DFT results

amorphous In-Zn oxide (In:Zn = 1:2), In atom (bonded to 5 O; 2.78 Å from the defect) at interstitial H (charge -1; as a hydroxyl; nearest metals Zn at 2.2 Å, Zn at 2.5 Å, Zn at 2.6 Å, In at 2.8 Å and In at 2.9 Å); r2SCAN (remark: such values missed their lab check, which had only other elements; a learned potential made the glass; it may ionize in a larger cell; metals trap two of the electrons, and in HSE06 such forms are almost never as stable as charge +1); C_Q (e²qQ/h) of ¹¹⁵In: 243 MHz; quadrupolar asymmetry: 0.67